DFT results

GaB2P2Sb [P3m1] by DFT (PBEsol) (remark: without LO-TO splitting) -> highest optical phonon frequency at Γ 725 cm⁻¹
Hf-Pt-Pb compound HfPtPb, thin (110)-oriented layer, ca. 11 Å thick by hybrid DFT (HSE06) -> WF 4.2 eV